With r2SCAN+rVV10, we obtain for an unsupported 6-cation-layer slab model of the brookite TiO2 (001) surface (indexed on a 9.2 × 5.4 × 5.1 Å cell, at +2% biaxial strain, bare) (remark: not checked against measurements) a xx component of the bulk stress tensor at equal strain (x along the 5.55 Å in-plane cell vector, positive for tension) of 6.16 GPa, a bulk in-plane stress normal to the 5.55 Å cell axis at the film's strain (negative if compressive) of 5.79 GPa, an abs(σxy) of the bulk at equal strain (x ∥ 5.55 Å cell edge, xy = film plane) of 0.01 GPa, a surface stress f along the 5.55 Å cell axis (f > 0 for tension) of -1.37 N/m, a surface stress component perpendicular to the 5.55 Å axis (positive in tension) of -1.79 N/m and an absolute value of the shear surface stress τxy with x parallel to the 5.55 Å lattice vector of 0.02 N/m.